compound & case & theory & transition-state C–H bond length for the bond being broken [Å] & imaginary frequency of the transition state (magnitude, rigid slab) [cm-1] & net adsorbate charge at the transition state from Bader analysis [e] & zero-point energy contribution to the forward activation barrier [eV] \\
\hline
CH$_{3}$CH(CH$_{3}$)OH* → CH$_{3}$CH(CH$_{2}$)OH* + H* on Ir(111) precovered with 1.9 hfac nm⁻² & 1.61 nm² cell, hfac: hexafluoroacetylacetonate & rev-vdW-DF2 & 1.48 & 842 & 0.24 & -0.15 \\
dissociation of adsorbed C$_{2}$H$_{5}$ into adsorbed C$_{2}$H$_{4}$ and H on Rh(100) & - & rev-vdW-DF2 & 1.34 & 310 & -0.03 & -0.08 \\